Simulation summary

| crystal | case | method | result |
|---|---|---|---|
| gaseous [Li(OtBu)]2 | - | PBE0-D3(BJ) | dipole moment 0.14 D; HOMO energy -6.25 eV; calculated HOMO-LUMO gap 5.66 eV; zero-point energy 664.6 kJ/mol; standard entropy at 298 K 533 J/(mol K); harmonic wavenumber of the strongest infrared band 1253 cm-1 |
| gaseous Ru(CO)4(OH2) | name: aquatetracarbonylruthenium | ωB97M-V without VV10//ωB97X-D3(BJ) | dipole moment 4.40 D |
| neutral Be atom interacting with a neutral Bi atom in vacuum | lowest electronic state located, positive if the negative end points away from Bi | scalar-relativistic r2SCAN | dipole moment (1 Å apart) 0.71 D; dipole moment (1.1 Å apart) 0.71 D; dipole moment (1.2 Å apart) 0.46 D; dipole moment (1.3 Å apart) 0.02 D; dipole moment (1.4 Å apart) -0.52 D; dipole moment (1.5 Å apart) -0.90 D |
| gaseous MnI | - | PBE0-D3(BJ) | dipole moment 2.94 D; HOMO energy -5.74 eV; calculated HOMO-LUMO gap 3.17 eV; zero-point energy 1.4 kJ/mol; standard entropy at 298 K 273 J/(mol K); harmonic wavenumber of the strongest infrared band 234 cm-1 |
| gaseous SiCl3NHN(CH3)2 | - | ωB97X-D3(BJ) | dipole moment 3.40 D |
| gaseous Hf(tBu)(NMe2)3 | - | PBE0-D3(BJ) | dipole moment 1.78 D; HOMO energy -5.70 eV; calculated HOMO-LUMO gap 5.38 eV; zero-point energy 955.3 kJ/mol; standard entropy at 298 K 640 J/(mol K); harmonic wavenumber of the strongest infrared band 2966 cm-1 |
| gaseous Ta(tBu-amd)2(NtBu)F | from the crystal with space group P21/c, 4 formula units per primitive cell, an ordered model of a disordered crystal | rev-vdW-DF2 | dipole moment 2.86 D; mean Ta-F bond length 1.934 Å; mean Ta-N bond length 2.150 Å |
| gaseous ZrCl4(NCMe) | name: (acetonitrile)tetrachlorozirconium | ωB97M-V without VV10//ωB97X-D3(BJ) | dipole moment 8.92 D |
| gaseous [Zr(NH2)4]2 | - | PBE0-D3(BJ) | dipole moment 2.00 D; HOMO energy -6.39 eV; calculated HOMO-LUMO gap 5.77 eV; zero-point energy 529.0 kJ/mol; standard entropy at 298 K 594 J/(mol K); harmonic wavenumber of the strongest infrared band 662 cm-1 |
| gaseous InBr3(NHMe2) | - | PBE0-D3(BJ) | dipole moment 6.02 D; HOMO energy -8.03 eV; calculated HOMO-LUMO gap 6.19 eV; zero-point energy 257.9 kJ/mol; standard entropy at 298 K 474 J/(mol K); harmonic wavenumber of the strongest infrared band 265 cm-1 |
| gaseous SbH2F | - | PBE0-D3(BJ) | dipole moment 2.45 D; HOMO energy -7.88 eV; calculated HOMO-LUMO gap 6.17 eV; zero-point energy 39.8 kJ/mol; standard entropy at 298 K 267 J/(mol K); harmonic wavenumber of the strongest infrared band 1945 cm-1 |
| gaseous MoH(O)2F | - | ωB97X-D3(BJ) | dipole moment 1.45 D |
| gaseous RuF6 | name: ruthenium hexafluoride | ωB97M-V without VV10//ωB97X-D3(BJ) | dipole moment 0.00 D |
| gaseous Ga2(C2H6NO)2(Me)4 (C2H6NO has SMILES CN(C)[O-]) | from the crystal with space group P21/c, 2 formula units per primitive cell | rev-vdW-DF2 | dipole moment 0.00 D; lowest harmonic wavenumber 21 cm-1; mean Ga-O bond length 1.916 Å; mean Ga-C bond length 1.977 Å; mean Ga-N bond length 2.111 Å |
| neutral Cl atom interacting with a neutral Ru atom in vacuum | lowest electronic state located, positive if the negative end points away from Ru | scalar-relativistic r2SCAN | dipole moment (0.6 Å apart) 1.53 D; dipole moment (0.7 Å apart) 2.48 D; dipole moment (0.8 Å apart) 3.40 D; dipole moment (0.9 Å apart) 3.27 D; dipole moment (1 Å apart) -0.52 D; dipole moment (1.1 Å apart) 0.52 D |
| gaseous 1,2,4,5-C6H2F4 | name: 1,2,4,5-tetrafluorobenzene | ωB97M-V without VV10//ωB97X-D3(BJ) | dipole moment 0.00 D; mean static electronic polarizability 10.4 Å³ |
| gaseous SiH3(OiPr) | name: isopropoxysilane | ωB97M-V without VV10//ωB97X-D3(BJ) | dipole moment 1.27 D |
| neutral Be atom interacting with a neutral Te atom in vacuum | lowest electronic state located, positive if the negative end points away from Te | scalar-relativistic r2SCAN | dipole moment (0.9 Å apart) 0.98 D; dipole moment (1 Å apart) 0.64 D; dipole moment (1.1 Å apart) -0.01 D; dipole moment (1.2 Å apart) -0.85 D; dipole moment (1.3 Å apart) -1.66 D; dipole moment (1.4 Å apart) -2.33 D |
| gaseous In(tBu)2 | name: bis(tert-butyl)indium | ωB97M-V without VV10//ωB97X-D3(BJ) | dipole moment 0.26 D |
| neutral H atom interacting with a neutral Sb atom in vacuum | lowest electronic state located, positive if the negative end points away from Sb | scalar-relativistic r2SCAN | dipole moment (1.2 Å apart) -0.84 D; dipole moment (1.3 Å apart) -0.65 D; dipole moment (1.4 Å apart) -0.46 D |
| gaseous Si2H6 | - | ωB97X-D3(BJ) | dipole moment 0.00 D |
| gaseous Li(OtBu) | - | PBE0-D3(BJ) | dipole moment 5.51 D; HOMO energy -5.86 eV; calculated HOMO-LUMO gap 4.82 eV; zero-point energy 329.5 kJ/mol; standard entropy at 298 K 337 J/(mol K); harmonic wavenumber of the strongest infrared band 1291 cm-1 |
| gaseous PPhCl2 | - | PBE0-D3(BJ) | dipole moment 2.96 D; HOMO energy -7.51 eV; calculated HOMO-LUMO gap 5.81 eV; zero-point energy 249.3 kJ/mol; standard entropy at 298 K 392 J/(mol K); harmonic wavenumber of the strongest infrared band 515 cm-1 |
| gaseous Ge(CH2tBu)Cl3 | name: trichloro(neopentyl)germane | ωB97M-V without VV10//ωB97X-D3(BJ) | dipole moment 3.30 D |
| gaseous Hacac | Hacac: acetylacetone (enol) | PBE0-D3(BJ) | dipole moment 3.17 D; HOMO energy -7.04 eV; calculated HOMO-LUMO gap 5.80 eV; zero-point energy 322.8 kJ/mol; standard entropy at 298 K 366 J/(mol K) |
| gaseous Al(CH2)(CH3)Cl | - | ωB97X-D3(BJ) | dipole moment 2.24 D |
| gaseous Mg(mmp)2 | mmp: 1-methoxy-2-methyl-2-propoxo | PBE0-D3(BJ) | dipole moment 2.98 D; HOMO energy -6.37 eV; calculated HOMO-LUMO gap 6.04 eV; zero-point energy 835.7 kJ/mol; standard entropy at 298 K 575 J/(mol K); harmonic wavenumber of the strongest infrared band 1147 cm-1 |
| gaseous SiH3SiHCl2 | - | ωB97X-D3(BJ) | dipole moment 1.58 D |
| gaseous Ru(C6H6)(chd) | chd: 1,3-cyclohexadiene | ωB97X-D3(BJ) | dipole moment 2.07 D |
| neutral Te atom interacting with a neutral Xe atom in vacuum | lowest electronic state located, positive if the negative end points away from Xe | scalar-relativistic r2SCAN | dipole moment (3.75 Å apart) 0.53 D |
| gaseous SnMe3I | name: iodotrimethyltin | ωB97M-V without VV10//ωB97X-D3(BJ) | dipole moment 3.07 D |
| gaseous AlF | - | PBE0-D3(BJ) | dipole moment 1.47 D; HOMO energy -7.19 eV; calculated HOMO-LUMO gap 5.79 eV; zero-point energy 4.7 kJ/mol; standard entropy at 298 K 215 J/(mol K) |